Calculated properties

monoclinic HfO₂, interstitial C (Cᵢ), energetically preferred configuration in each charge state by HSE (remark: the supercell may bias an open shell's anisotropy; not checked against measurements) -> ΔEf (q = +1, EF = E_VBM) at a hydrostatic volume change ΔV/V0 = -1.5% 68 meV, ΔEf (q = +1, EF = E_VBM) at a hydrostatic volume change ΔV/V0 = +1.5% -73 meV, E_form(ε_biax = -2%) − E_form(ε_biax = 0), (001) plane, q = +1, EF = EV 235 meV, E_form(ε_biax = +2%) − E_form(ε_biax = 0), (001) plane, q = +1, EF = EV -229 meV, ΔEf (q = +1, EF = E_VBM) at -1% strain under uniaxial stress along [100] 8 meV, ΔEf (q = +1, EF = E_VBM) at +1% strain under uniaxial stress along [100] -9 meV